When Ca on Zr's site in HfZrO4 (Cmmm) is calculated with DD-RSH-CAM, the nearest-neighbour Ca–O distance, charge state -2 is 2.25 Å and the Ca off-site displacement, q = -2 is 0.00 Å.
When the point defect Ca$_\text{Te}$ in alpha-TeO$_2$ (P4$_1$2$_1$2) is calculated with HSE, the nearest-neighbour Ca–O distance, charge state 0 is 2.26 Å, the Ca off-site displacement, q = 0 is 0.46 Å, the nearest-neighbour Ca–O distance, charge state -2 is 2.25 Å and the Ca off-site displacement, q = -2 is 0.38 Å.